With r2SCAN, we obtain for GdAl22O34 (P-1, no. 2) an E_f of -3.3 eV per atom.
With r2SCAN, we obtain for La4GeSe3 (I4/mmm, no. 139) an E_f of -2.0 eV per atom.
With r²SCAN+U, we obtain for BaCrP2O7 (P-1, no. 2) an E_f of -2.7 eV per atom.
Calculations on TlTaTeO6 (P312, no. 149) with r2SCAN yield an E_f of -1.8 eV per atom.
With vdW-DF-cx, we obtain for BaSrZn (P4/nmm) an E_f of -0.1 eV per atom.
With r²SCAN+rVV10, we obtain for LaIn2Bi (P4/mmm) an E_f of -0.6 eV per atom.
Calculations on MgFe2PdO6 (R3, no. 146) with r2SCAN yield an E_f of -1.6 eV per atom.
With r²SCAN+U, we obtain for Ba3FeNb2O9 (P-3m1) an E_f of -3.1 eV per atom.